Simulation summary

crystal  space group  theory  remark  result
Ce2AlVO6  P21/c  r2SCAN+U  the magnetic order is undecided  largest local moment 1.55 μ_B; saturation magnetization 0.41 T; ferromagnetic stabilization energy relative to the lowest competing magnetic order 3 meV per magnetic atom
MnFeGa2  I4/mmm  r2SCAN+rVV10  -  largest local moment 3.40 μ_B; saturation magnetization 0.00 T; magnitude of the spin polarisation P at the Fermi energy 0.00 %; ferromagnetic stabilization energy relative to the lowest competing magnetic order -39 meV per magnetic atom
Ti3Co2Ga3  P4/mmm  r²SCAN  -  largest local moment 1.12 μ_B; saturation magnetization 0.00 T; magnitude of the spin polarisation P at the Fermi energy 0.00 %; ferromagnetic stabilization energy relative to the lowest competing magnetic order -33 meV per magnetic atom
TiMnZnGa  Pmmm  r²SCAN  -  largest local moment 3.56 μ_B; saturation magnetization 0.00 T; magnitude of the spin polarisation P at the Fermi energy 0.00 %; ferromagnetic stabilization energy relative to the lowest competing magnetic order -98 meV per magnetic atom